DFT results

r2SCAN+rVV10 run on one Co atom adsorbed on the Ta(110) slab with an applied equibiaxial tensile strain of 1.5% (remark: functionals disagree on its spin) finished: distance to the nearest Ta atom (at the easiest hop's saddle) = 2.41 Å, height above the clean surface's outermost atom (at the easiest hop's saddle) = 1.85 Å, Bader charge (at the easiest hop's saddle) = -0.47 e, magnitude of its Hirshfeld spin moment (at the easiest hop's saddle) = 1.85 μB